Computed values

* a single Bi adatom on monolayer WS2: r2SCAN+rVV10 distance to the nearest S atom (at its lowest site) 3.61 Å, height above the clean surface's outermost atom (at its lowest site) 3.11 Å, Bader charge (at its lowest site) 0.11 e, magnitude of its Hirshfeld spin moment (at its lowest site) 2.67 μB
* individual chromium adatom on the surface of monolayer 1T-ZrS2: r2SCAN+rVV10 (remark: may depend on the cell and k-mesh) distance to the nearest S atom (at its lowest site) 2.33 Å, height above the clean surface's outermost atom (at its lowest site) 0.86 Å, Bader charge (at its lowest site) 0.99 e, magnitude of its Hirshfeld spin moment (at its lowest site) 3.94 μB